crystal & space group & case & theory & remark & result \\
\hline
tetragonal MnNi$_6$Zn intermetallic & P4/mmm, #123 & - & SevenNet-l3i5 (machine-learned potential) & - & lowest zone-centre optic mode frequency (negative when imaginary) 127.4 1/cm \\
triclinic ordered CuSn$_{0.5}$Si$_{0.5}$Cl$_6$ & P$\bar{1}$, #2 & - & DFT-r2SCAN & - & crystallographic density D$_x$ 2.864 g/cm^3; ⟨d$_{NN}$⟩ 2.252 angstrom; unit cell dimension a 6.967 angstrom; b-axis lattice constant 7.181 angstrom; c-axis lattice parameter 8.820 angstrom; mean first-shell distance at the Cl site 2.416 angstrom \\
Hg2SnSiP4 & I-4 & on the lattice of Hg2GeSiP4 & PET-OMAD-S+D3(BJ) (machine-learned potential) & - & bulk modulus K 108 GPa \\
cubic beryllium mercury sulfide (BeHg$_3$S$_4$) & P$\bar{4}$3m, #215 & - & DFT-HSE06 & - & calculated lowest direct bandgap 1.519 eV \\
C10H2CuF12O4 & P-1 & at 3 GPa & rVV10 & - & highest spin magnetic moment among all atomic sites 0.592 μ_B \\
MgLa2GeO6 & R-3 & - & DFT-HSE06 & - & calculated E$_{gap}$ 6.14 eV \\
monoclinic ruthenium rhodium iron phosphide (RuRhFe$_2$P$_4$) & Pm, #6 & - & MACE-MPA-0 (machine-learned potential) & without LO-TO splitting & highest Γ-point phonon frequency 404 1/cm \\
monoclinic Au$_2$SiSe$_3$ & Cc, #9 & - & DFT-r2SCAN & - & lowest zone-centre optic mode frequency (negative when imaginary) 32.57 1/cm \\